Computed values

With DFT-PBEsol, we obtain for Ti4CaSrBa2O12 in I4/mmm, No. 139 a D_calc of 5.381 g cm⁻³, a mean distance to the closest neighbouring atom of 2.111 Å, a length of lattice vector a of 5.559 Å, a unit-cell edge length c of 15.70 Å, an average nearest-neighbor distance around Sr (CN = 12) of 2.744 Å and an average nearest-neighbor distance around Ca (CN = 12) of 2.734 Å.

With DFT-r2SCAN, we obtain for MgNa4Te2Cl2 in I4/mmm, No. 139 a me* of 0.37 m₀.

Calculations on F_i[0] in Sn3TiO8 in C222, No. 21 (pure-element reservoirs, 36-atom supercell) with SevenNet-0 (machine-learned potential) yield a formation enthalpy of -0.40 eV.

With DFT (LDA), we obtain for a (10-10) slab of 1T-NiTe2 (film 13.3 angstroms in thickness) (remark: doubtful: it includes the strain energy of another functional's geometry) a γ_surf of 0.80 J m⁻².

Calculations on PbCa2SrO in P4/mmm, No. 123 with DFT-PBEsol (remark: doubtful: the cell and its end members may not have kept one structure) yield a mixing enthalpy with respect to Pm-3m Sr3PbO and Pm-3m Ca3PbO of 21.59 meV atom⁻¹.

With DFT-PBE, we obtain for a (100) slab of SnSi2CGe2 in Imm2, No. 44 (film 3.8 angstroms in thickness) a mean distance to the closest neighbouring atom of 2.057 Å, a slab thickness d between the centres of the outermost atoms of 3.030 Å and a shortest interatomic distance of 1.813 Å.

With DFT-r2SCAN, we obtain for WMnO4 in P2/c, No. 13 a magnetization M of 0.83 μ_B/atom.

With DFT-PBEsol, we obtain for the (001) surface of C54 TiSi2 in Fddd (8.5 Å film) an electronic density of states near the Fermi level (within about 0.2 eV) of 0.732 states/eV per atom.

Calculations on the (100) surface of In2AlP2Sb in Imm2 (10.5 Å film) with HSE06@PBE yield an electron affinity of 3.97 eV.

Calculations on H_i[0] in ZnBeSe2 in R3m, No. 160 (supercell size: 28 atoms) with HSE06@PBE yield a theoretical max. energy gap near EF of 1.702 eV, a theoretical HOMO-LUMO energy gap ΔEHL of 1.463 eV, a net spin magnetisation per cell of 1 Bohr magnetons and a maximum spin magnetic moment on a single atom of 0.155 Bohr magnetons.

With DFT-PBE, we obtain for a neutral Mg vacancy (site 2 of 2) in Mg3Zn2S5 in I4/mmm (50-atom cell, from the pure elements) (remark: doubtful: it includes the strain energy of another functional's geometry) a formation enthalpy of 4.66 eV.

Calculations on Bi_Te in Sn2S3Te in R-3m, No. 166 (1-in-4 replacement) with DFT-PBEsol (remark: doubtful: the moment doesn't fit the electron count, so bands are partly filled on this k-mesh) yield a net spin magnetisation per cell of 0.519 Bohr magnetons and a maximum spin magnetic moment on a single atom of 0.090 Bohr magnetons.

Calculations on the (010) surface of TiGeO4 in Cmmm (16.1 Å film) with PBE0 yield a theoretical smallest valence-to-conduction band gap at the same k-point of 3.419 eV.

With DFT-PBEsol, we obtain for Si2P2S in Cmc21, No. 36 a polycrystalline shear wave velocity of 3.864 km/s and a ΘD (elastic) of 468.8 K.

With DFT-PBEsol, we obtain for P_As in Mn2SrAs2 in P-3m1, No. 164 (1-in-12 replacement) (remark: not the ground state) an electronic density of states near the Fermi level (within about 0.4 eV) of 0.776 states/eV per atom, a spin polarisation of the electronic states near the Fermi level of -4.51 %, a net spin magnetisation per cell of 27.43 Bohr magnetons and a maximum spin magnetic moment on a single atom of 2.415 Bohr magnetons.

With DFT (LDA), we obtain for Nb3Ta3C4P2 in R32, No. 155 (remark: doubtful: it includes the strain energy of another functional's geometry) a mixing enthalpy with respect to P-6m2 TaNbC2 and P-6m2 TaNbP2 of 229.4 meV atom⁻¹.

With PBE+D3(BJ), we obtain for HfTe2 in C2/m a D_calc of 8.395 g cm⁻³, a mean distance to the closest neighbouring atom of 2.869 Å and an average nearest-neighbor distance around Hf (CN = 6) of 2.870 Å.

With RPBE, we obtain for Pt_Ni (14-fold site) in Ni20Mg3B6 in Fm-3m, No. 225 (1-in-20 replacement) (remark: doubtful: it includes the strain energy of another functional's geometry) a substitution energy of -0.24 eV.

With DFT-PBEsol, we obtain for a neutral Ti vacancy in TiWN in P3m1 (27-atom cell, from the pure elements) a formation enthalpy of 3.47 eV.

With PBE+D3(BJ), we obtain for Mo_i[0] in MoWO4 in P-6m2, No. 187 (supercell size: 24 atoms) a largest displacement of a host atom of 0.850 Å.

Calculations on the (100) surface of KCu3S2 in C2/m (19.8 Å film) with DFT-r2SCAN yield an ionization potential (IP) of 3.47 eV.

Calculations on v_N[0] (site 1 of 4) in AlGaIn6N8 in P3m1, No. 156 (pure-element reservoirs, 32-atom supercell) with MACE-MPA-0+D3(BJ) (machine-learned potential) yield a formation enthalpy of 1.98 eV.

With DFT-r2SCAN, we obtain for Hf_La in CaCu5-type Cu5La in P6/mmm, No. 191 (x_Hf = 25%) an electronic density of states near the Fermi level (within about 0.4 eV) of 0.567 states/eV per atom.

Calculations on the (100) surface of ZrPtSi2 in Pmn21 (8.1 Å film) with DFT-PBEsol yield a γ_surf of 1.39 J m⁻².

With DFT-PBE, we obtain for Pt5InPb in P4/mmm an electronic density of states near the Fermi level (within about 0.4 eV) of 0.492 states/eV per atom.

Calculations on Sb_Ga in alpha-GaN (+0.75% (0001) epitaxial strain, dopant fraction 1/18) with HSE06@PBE yield a theoretical max. energy gap near EF of 1.654 eV and a theoretical HOMO-LUMO energy gap ΔEHL of 1.041 eV. When undoped GaN (P63mc) is measured, the band gap is 3.44 eV (direct).

With DFT-PBE, we obtain for the (100) surface of SnSiGe2 in C2/m (13.7 Å film, hydrogen-capped) a distance between the slab's top and bottom atomic planes, not counting H of 11.15 Å and a closest contact distance among atoms other than hydrogen of 2.417 Å.

With PET-OMAD-S (machine-learned potential), we obtain for Mg substituting for Zn in rock-salt ZnO in Fm-3m (1 in 16) a substitution energy of -2.88 eV.

With r²SCAN+D3(BJ), we obtain for the (11-20) surface of CaSiGe in R3m (5.8 Å film) (remark: doubtful: it includes the strain energy of another functional's geometry) a γ_surf of 1.12 J m⁻².

With DFT-PBE, we obtain for Sb_W in delta-WN in P-6m2, No. 187 (x_Sb = 12.5%) a length of lattice vector a of 2.868 Å, a unit-cell edge length c of 3.245 Å, an average of the 6 shortest interatomic distances from the doping site of 2.623 Å and a relative change in volume per atom of 11.36 %.

With DFT-r2SCAN, we obtain for Ti_Sc (site 3 of 3) in AlScN2 in Cm, No. 8 (1-in-6 replacement) a net spin magnetisation per cell of 0.998 Bohr magnetons and a maximum spin magnetic moment on a single atom of 0.598 Bohr magnetons.

With SevenNet-l3i5 (machine-learned potential), we obtain for Bi4PO4Cl in C2/m, No. 12 a bulk modulus of 45 GPa.